Ba2CuO2F (#166) by vdW-DF-cx (remark: doubtful) -> hole mass (harmonic mean over directions) 4.913 m_e
Ti6Si2C (P4/mmm) by DFT-LDA -> calculated band gap 0.00 eV
B4CO4 (#82) by GW (G₀W₀@HSE06) -> calculated smallest direct gap 8.595 eV
Cd5MgSe3Te3 (#156) by PET-MAD-S 1.6+D3(BJ) (machine-learned potential) -> lowest optical phonon at the zone centre (negative if imaginary) 11.22 cm⁻¹, mean lattice thermal conductivity at 300 K 2.825 W/(m K), lattice thermal conductivity across the c axis at 300 K 2.934 W/(m K), lattice thermal conductivity along the c axis at 300 K 2.607 W/(m K), mean lattice thermal conductivity at 300 K with a single isotope of each element 2.872 W/(m K)